[DFT (PBEsol)] chalcopyrite ZnSiP2 (space group I-42d), Ru substituting for Zn, 6.25% Ru: net spin moment of the cell = 2 μB, largest spin moment on one atom = 0.650 μB
[DFT (PBEsol)] AlSc₄YN₆ (space group C2/m, No. 12), neutral scandium monovacancy (site 2 of 2), 36-atom supercell (remark: doubtful): net spin moment of the cell = 0.427 μB, largest spin moment on one atom = 0.105 μB
[DFT (PBEsol)] HgNaPO₄ (space group Cmcm, No. 63), silicon atom occupying a phosphorus lattice site, substitution level 1/4: net spin moment of the cell = 0.999 μB, largest spin moment on one atom = 0.189 μB
[DFT (r2SCAN)] CrInO₃ (space group R-3, No. 148), neutral interstitial hydrogen atom, 40-atom supercell: net spin moment of the cell = 24.93 μB, largest spin moment on one atom = 3.140 μB